First-principles data

[DFT (r2SCAN)] amorphous In-Ga-Zn oxide (In:Ga:Zn = 1:2:1), Ga atom (bonded to 4 O; 3.91 Å from the defect) at an O vacancy (charge +2; the missing O was bonded to 1 In, 1 Ga and 1 Zn; nearest metals Zn at 2.1 Å, Ga at 2.7 Å, In at 2.9 Å, Zn at 3.4 Å and Ga at 3.5 Å) (remark: such values missed their lab check; a learned potential made the glass; includes a lasting rearrangement of the glass): quadrupole interaction constant C_Q of the ⁷¹Ga nucleus = -17.3 MHz, η (EFG) = 0.83
[HSE06 on r²SCAN geometries] amorphous InGaZnO4, O atom (bonded to 1 Ga and 2 Zn; 2.98 Å from the defect) at an O vacancy holding one H (charge -1; as H on metal; the missing O was bonded to 2 In, 1 Ga and 1 Zn; nearest metals Zn at 1.6 Å, Ga at 2.2 Å, In at 2.4 Å, Ga at 3.1 Å and In at 3.3 Å) (remark: such values missed their lab check; a learned potential made the glass; metals trap two of the electrons, and in HSE06 such forms are almost never as stable as charge +1): ¹⁷O quadrupolar coupling constant C_Q = 5.38 MHz
[ωB97M-V/SMD//B3LYP-D4] In-N bond breaking by H2O in the water-solvated In(OH)2(H2O)-NH2 cluster model of InN, hydrolysis in pure H₂O, 3 explicit waters in addition to the reactants (remark: this method missed its lab check; the metal has fewer neighbors than in many solids, so may react far more easily than its film; the metal may hold too few waters; ωB97M-V's barriers on metals are below measured ones): gas-phase electronic energy term in the Gibbs free energy barrier ΔG‡ at 25 °C = 12.6 kJ/mol, solvation contribution to the Gibbs free energy of activation (implicit solvent, 25 °C) = 41.3 kJ/mol, ZPE part of the Gibbs barrier (25 °C) = -8.9 kJ/mol, thermal enthalpy part of the Gibbs energy barrier at 25 °C = 0.9 kJ/mol, entropic component of the activation free energy (−TΔS, 25 °C) = -4.3 kJ/mol
[r²SCAN+rVV10] m-Hf0.5Zr0.5O2 (-101) slab in vacuum (P21/c, 10 cation layers), alternating Hf and Zr planes, bare surfaces (remark: not checked against measurements): cation interlayer distance d_1,2, counted from the surface and averaged over the two sides of the slab = 1.788 Å, cation interlayer distance d_2,3, counted from the surface and averaged over the two sides of the slab = 1.938 Å, cation interlayer distance d_3,4, counted from the surface and averaged over the two sides of the slab = 1.998 Å, cation interlayer distance d_4,5, counted from the surface and averaged over the two sides of the slab = 1.956 Å, cation interlayer distance d_5,6, counted from the surface and averaged over the two sides of the slab = 1.972 Å
[optB86b-vdW] two-layer vdW heterostructure stacked AbA CaC with WSe2 beneath H-WSTe (S-W-Te from the bottom), registry given bottom first, anions in caps, strained to a shared lattice constant a (remark: not checked against measurements): potential step (top vacuum minus bottom vacuum) = 1411.8 mV, interlayer shear mode frequency in the rigid-layer approximation = 14.1 1/cm, rigid-layer breathing mode frequency = 25.6 1/cm
[DFT-LDA] perovskite SrHfO3 with 2 Nb for Hf and 1 Sr vacancy in 8 formula units, lowest arrangement found, stress-free, space group P1, pseudocubic axes a ≤ b ≤ c (remark: not checked against measurements): cell parameter a = 4.000 Å, b lattice parameter = 4.008 Å, lattice parameter c = 4.022 Å, V/Z = 64.48 Å³, mean interoctahedral B–X–B bond angle = 158.9 degrees, maximum lattice angle deviation from 90° = 0.2 degrees
[DFT (PBEsol)] Au2TiAl in Fm-3m, r2SCAN structure (remark: the lattice has imaginary phonons at 295 K in one or more functionals): ρ₀λ product (constant mean free path approximation) = 12.4 ×10⁻¹⁶ Ω m²
[r²SCAN+rVV10 with PBEsol's Born charges and ε∞] rutile TiO2 with 1 Si for Ti in 8 formula units, (001) film at -2% biaxial strain, space group C2/m, the ideal rutile cell's axes a ≤ b, single domain at 0 K and fixed strain (remark: this method missed its lab check; undoped rutile TiO2 comes out much too soft): out-of-plane dielectric constant between fields of ±1 MV/cm = 102, out-of-plane ΔP at 1 MV/cm = 8.95 μC/cm², out-of-plane energy storage density at 1 MV/cm = 4.39 J/cm³
[LC-ωPBE-D3(BJ)/SMD//B3LYP-D4 with no outer waters] aqueous conversion of [TiOCl2(OH)(H2O)2]⁻ (distorted octahedral, singlet) to [TiOCl2(OH)]⁻ (tetrahedral, singlet), water gained or lost referenced to the liquid (remark: not checked against measurements): change in standard Gibbs free energy at 25 °C = -16.5 kJ/mol
[r²SCAN-D4//ωB97X-D3(BJ)] F⁻ + IrOF3⁺ ion-pair channel of gas-phase IrOF4 under electron impact (remark: not checked against measurements): thermochemical threshold at 0 K = 10.67 eV
[r²SCAN + a Boltzmann size-effect model] alpha-ThSi2-type LaSi2 in I41/amd, (101) top surface, current in that plane and perpendicular to [010], single crystal with fully diffuse surfaces (remark: not checked against measurements; its bulk resistivity comes from a calculation that missed its lab check): film resistivity ρ at t = 5 nm, T = 295 K = 39.1 μΩ cm, film resistivity ρ at t = 10 nm, T = 295 K = 31.5 μΩ cm, film resistivity ρ at t = 20 nm, T = 295 K = 27.6 μΩ cm
[harmonic transition-state theory on rev-vdW-DF2] WBr2* → WBr* + Br* on the Si-terminated tetragonal WSi2(112) surface (remark: this method missed its lab check on barriers): log10 k_fwd (s⁻¹) at 200 °C = 8.4, log10 k_fwd (s⁻¹) at 300 °C = 9.1, log10 k_fwd (s⁻¹) at 400 °C = 9.6, log10 of the backward rate constant in site⁻¹ s⁻¹ at 300 °C and unit coverages = 6.4
[r²SCAN+rVV10] Hf0.5Zr0.5O2 (Pca2₁) doped with Ge at 6.25% of the cation sublattice, (111)-oriented film at -2% biaxial strain, single Hf15Zr15Ge2O64 special quasirandom structure (remark: not checked against measurements): mean static relative permittivity at constant strain = 24.2, static dielectric constant perpendicular to the film plane at constant strain = 27.0, mean optical dielectric constant = 4.85, static dielectric constant along the long a axis at fixed strain = 18.9, static dielectric constant along b at fixed strain = 25.1, clamped static relative permittivity along the polar axis c = 28.6
[DFT (PBEsol)] interstitial N at the coincidence interface of NiAl(110) with bcc Ta(110), one solute atom per 0.70 nm², matched at 2:3 surface cells, rotated by 0°, Ta strained by 0.1% and 0.1% (remark: the same calculation in r2SCAN missed its lab check; an idealized interface, with no sites tried inside the Ta; the conductor would break within itself first): Rice-Wang change in work of separation per solute atom, solute on the NiAl fracture surface (negative if embrittling) = 2.28 eV
[RPBE-D3//r²SCAN+rVV10] CH3 adsorbed on the amorphous HfO2 surface carrying 6.7 OH per square nanometre, intact molecule, surface coverage 0.84 nm^-2 (remark: not checked against measurements; one small patch, and a learned potential made the glass): ΔE_ads (negative means binding) = -0.24 eV
[r²SCAN+rVV10 on rescaled rev-vdW-DF2 geometries] single Ti-for-Si substitution 5.0 Å under the mixed Ni–Si termination of NiSi(010), axes chosen so that b < a < c (remark: the same calculation in rev-vdW-DF2 missed its lab check on pure metals): substitutional formation energy E_form (Ti supplied by solid titanium, Si removed to solid silicon) = 0.74 eV